Simulation summary

PBEsol (partly with r2SCAN force constants) + T-matrix and Boltzmann transport gives Ga_C in 4H-SiC (#186) (4H polytype, C(h) site, q = -1, no phonon-carrier scattering, defect concentration 1×10²⁰ cm⁻³, directionally averaged) (remark: the same calculation in r2SCAN missed its lab check on dopants that give free carriers) a lattice thermal conductivity κL at 300 K in the mass-only approximation for defect scattering of 198 W/(m K).